DFT results

Crystal	Symmetry	System	Functional	Length of the defect's H-W bond [angstrom]	Total spin magnetic moment [μ_B]
ordered Hf0.5Zr0.5O2	Pc, #7	tungsten–hydrogen complex (W(Hf)–H(i)), polar orthorhombic phase, Hf and Zr in alternate (001) planes, charge 0, C1 symmetry	DFT-r2SCAN	1.661	1